| Crystal | Space group | System | Theory | Remark | Result |
|---|---|---|---|---|---|
| COS adsorbed on bare TiN(100) | - | coverage 0.86 per nm², intact | vdW-DF2 | - | closest bonding distance of adsorbate O to surface Ti 2.14 Å |
| atomic I adsorbed on Al-terminated θ-CuAl2(001) precovered with 10.9 Al per nm² | - | slab cell with a surface area of 1.46 nm² | optB88-vdW//rev-vdW-DF2 | the same calculation in rev-vdW-DF2 missed its lab check on clean surfaces | ΔE_ads (negative for stable adsorption) -2.98 eV; change in adsorption energy relative to the clean surface (positive = weaker binding) -0.15 eV |
| amorphous In-Ga-Zn oxide (In:Ga:Zn = 1:2:1) | - | O atom (neighbours Ga at 1.86 Å (which has 3 O), Ga at 1.97 Å (5 O), In at 2.13 Å (5 O); 2.78 Å from the defect) at an O vacancy (charge +1; the missing O was bonded to 2 Ga and 1 Zn; nearest metals Zn at 1.8 Å, Ga at 1.8 Å, Ga at 2.9 Å, Ga at 3.2 Å and Ga at 3.2 Å) | HSE06 on r2SCAN geometries | a learned potential made the glass; this form is never the stable one in HSE06 | s-orbital spin population in the atom's PAW sphere 0.004 electrons; p-orbital spin population in the atom's PAW sphere 0.039 electrons |
| gaseous Fe(CO)(NO)2 | - | name: carbonyldinitrosyliron | ωB97M-V//ωB97X-D3(BJ) | spin-contaminated | energy change of the cation on relaxation from the neutral geometry -0.46 eV; change in anion energy upon geometry optimization from the neutral structure -0.47 eV |
| gas-phase oxidative addition Ru(PhEt) + SiH2Cl2 → RuH(SiHCl2)(PhEt) | - | PhEt: ethylbenzene | collision theory for hard spheres 5 Å across | not checked against measurements; no saddle was found, and the real rate may be far lower; needs a change of spin, so may be far slower; may be far slower at low pressure | upper limit of log10 of the reaction rate constant in cm³ per molecule per second (S = 0 pathway, 100 °C, P → ∞) -9.6; upper limit of log10 of the reaction rate constant in cm³ per molecule per second (S = 0 pathway, 200 °C, P → ∞) -9.5; upper limit of log10 of the reaction rate constant in cm³ per molecule per second (S = 0 pathway, 300 °C, P → ∞) -9.5; upper limit of log10 of the reaction rate constant in cm³ per molecule per second (S = 0 pathway, 400 °C, P → ∞) -9.4 |
| aqueous cleavage of the Ge-H bond of GeH(GeH3)2-H (a cluster model of germanium) by HF with acetic acid | - | 3 extra explicit H2O, [preassociated etchant] = 1 M, direct route, no adduct | r2SCAN-D4/SMD//B3LYP-D4 | this method missed its lab check; the change with temperature is unreliable; ωB97M-V's barriers for Ge and SiGe are far above those from measured etch rates | log10 of the Eyring rate constant per bond (s⁻¹) at 80 °C and 1 M preassociated etchant -6.2 |
| calcium fluoride | Fm-3m, #225 | substitutional Mg impurity at the Ca site (MgCa) | r²SCAN | - | nearest-neighbour distance dNN of Mg (neighbour: F), charge 0 2.08 Å; Mg displacement from the ideal lattice site, charge state 0 0.04 Å; nearest-neighbour distance dNN of Mg (neighbour: F), charge -2 2.11 Å; Mg displacement from the ideal lattice site, charge state -2 0.48 Å |
| aqueous cleavage of the Si-H bond of Si(SiH3)(PH2)(OH)-H (a cluster model of silicon with phosphorus) by F⁻ | - | 3 additional explicit water molecules, 1 M etchant, associative mechanism | ωB97M-V/SMD//B3LYP-D4 | this method missed its lab check; no saddle was found, so a constrained structure stands in for it | ΔG of TS2 vs. separated reactants (Si–H cleavage, 25 °C) 83.1 kJ/mol |
| O-vacancy defect near the interface of an amorphous HfO2 film on amorphous In3GaZn2O8 | - | 0.1 Å into the amorphous HfO2 from interface 1, total charge +2, reaction: H in the O vacancy + H on a nearby anion → the vacancy + H2 | HSE06 + transition-state theory with a kT/h prefactor | one path at one site in one model; the products have a lower arrangement; not checked against measurements | common logarithm of the zero-point-corrected back-reaction rate in s⁻¹ at 125 °C 10.0; common logarithm of the zero-point-corrected back-reaction rate in s⁻¹ at 400 °C 11.4 |
| melt-quenched amorphous InGaZnO4 (quench rate 3 K/ps) | - | O atom (neighbours Ga at 1.83 Å (which has 4 O), Ga at 1.84 Å (4 O), In at 2.25 Å (6 O); 2.84 Å from the defect) at interstitial H (charge -1; as H on metal; nearest metals In at 1.7 Å, Zn at 2.5 Å, Ga at 2.7 Å, Ga at 2.7 Å and Ga at 3.6 Å) | HSE06 ΔSCF on r2SCAN geometries | not checked against measurements; a learned potential made the glass; usually not the lowest form at this charge; includes a lasting rearrangement of the glass; without the cell's charged background, about 0.2 eV higher per unit of positive charge | oxygen 1s core-level binding energy minus its mean value in the film without defects -0.65 eV |
| ferroelectric orthorhombic (Pca2_1) Hf0.25Zr0.75O2 with 3.12% uncompensated oxygen vacancies (per O site) | - | zero stress, single Zr24Hf8O62 SQS, homogeneous polarization switching via the tetragonal phase | r2SCAN+rVV10 | - | transition-state cell volume normalised by the number of cation sites 33.67 Å3; calculated band-gap energy (at the transition state) 1.28 eV |
| the intermediate in the aqueous oxidation of the Si-Ge bond of SiH2(GeH3)-GeH3 (a cluster model of SiGe) by H2O2 with F⁻ | - | 3 further explicit waters, etchant at 1 mol/L, its parts already together, multistep oxidation; at this point: adduct | B3LYP-D4/C-PCM | - | interatomic distance r(Si-Ge) for the bond to the departing group 2.507 Å; new Si–O bond length 1.995 Å; ∠(new ligand–central atom–leaving group) 172 ° |